DFT results

An O atom (neighbours Ga at 1.82 Å (which has 4 O), Zn at 1.88 Å (4 O), Zn at 2.14 Å (4 O), In at 2.26 Å (5 O); 2.81 Å from the defect) at an O vacancy holding two H (charge 0; as two H on metals; the missing O was bonded to 2 In and 1 Ga; nearest metals Ga at 1.8 Å, In at 2.3 Å, Zn at 2.8 Å, In at 2.9 Å and Zn at 3.5 Å) in amorphous InGaZnO4 (cooled at 270 K/ps) was studied in r²SCAN (remark: such values missed their lab check; a learned potential made the glass; includes a lasting rearrangement of the glass; the sign means little, as η is near 1), where its C_Q (e²qQ/h) of ¹⁷O equals 2.87 MHz and its asymmetry ηQ of the quadrupole coupling tensor equals 0.97.